rev-vdW-DF2//r²SCAN+rVV10 run on bare molybdenum(110), reaction [C4H9O3P]H* + Hf(NMe2)4 → [C4H9O3P]Hf(NMe2)3* + HNMe2 (Hf(NMe2)4 = tetrakis(dimethylamido)hafnium) at a full inhibitor layer of butylphosphonic acid (bound by BuPO3H2 → PC4H10O3* + ½ H2; 5.9 per nm²), 1.54 nm² supercell (remark: not checked against measurements; from a constrained structure, not a true saddle) finished: transition-state energy (relative to the separated reactants) = 5.40 eV, activation barrier (from the adsorbed state) = 5.88 eV
ωB97M-V//r²SCAN+rVV10 run on amorphous SiO2 with 4.1 OH per nm², reaction O-H* + HfCpCl3 → O-Hf(C5H5)Cl2* + HCl (HfCpCl3 = trichloro(cyclopentadienyl)hafnium) at a full inhibitor layer of bis(dimethylamino)dimethylsilane (bound by SiMe2(NMe2)2 + H* → SiC4H12N* + C2H7N; 2.1 per nm²), 1.45 nm² cell (remark: not checked against measurements; one patch of a glass that a learned potential made; the slab has a lower form) finished: transition-state energy (relative to the separated reactants) = 0.14 eV, activation barrier (from the adsorbed state) = 1.01 eV, shift of the transition-state energy by the inhibitor (inhibited less uninhibited surface, each at its best site) = 0.48 eV, reaction energy (from the separated reactants to the adsorbed products) = 0.07 eV, reaction energy (from the separated reactants to the separated products) = 0.21 eV
rev-vdW-DF2//r²SCAN+rVV10 run on amorphous Ta2O5 film surface with an areal OH density of 4.7/nm², reaction Mo(PhEt)2 → Mo(PhEt)* + PhEt (Mo(PhEt)2 = bis(ethylbenzene)molybdenum), 1.27 nm² supercell (remark: r2SCAN+rVV10 missed its lab check on barriers; a lower path may exist; from a constrained structure, not a true saddle; one patch of a glass that a learned potential made; the slab has a lower form) finished: transition-state energy (relative to the separated reactants) = 1.21 eV
rev-vdW-DF2//r²SCAN+rVV10 run on bare ruthenium(0001), reaction C2H5O* + H2 → EtOH + H* at a full inhibitor layer of ethanol (bound by EtOH → C2H5O* + ½ H2; 5.7 per nm²), 1.57 nm² supercell (remark: r2SCAN+rVV10 missed its lab check on layers' densities and losses; a barrierless path may exist; a higher saddle may lie on the way) finished: transition-state energy (relative to the separated reactants) = 0.13 eV, largest barrier from a minimum on the path itself = 1.09 eV